Calculated properties

When the reaction Hf(NMe2)4 → Hf(NMe2)3* + NMe2* (Hf(NMe2)4 = tetrakis(dimethylamido)hafnium) on 0.50 ML O/Mo(110) in the (2×1) phase (3-fold hollow sites) (supercell area of 1.12 nm²) is calculated with r2SCAN+rVV10 (remark: not checked against measurements), the reaction energy (from the separated reactants to the adsorbed products) is -3.51 eV.
We ran r2SCAN+rVV10 on the reaction N-[C6H12BO2]* + MoCl5 → N-MoCl4* + [C6H12BO2]Cl at a full inhibitor layer of pinacolborane (bound by HBpin + H* → BC6H12O2* + H2; 1.7 per nm²) on a-Si3N4 slab terminated by NH2 (4.3 nm⁻²) and NH (4.3 nm⁻²) (supercell area of 1.16 nm²) (remark: not checked against measurements; its edge-sharing tetrahedra may be unusually reactive; one patch of a glass that a learned potential made; the slab has a lower form) and found that its transition-state energy (relative to the separated reactants) is 1.24 eV, its activation barrier (from the adsorbed state) is 2.17 eV, its reaction energy (from the separated reactants to the adsorbed products) is -0.32 eV and its reaction energy (from the separated reactants to the separated products) is -0.02 eV.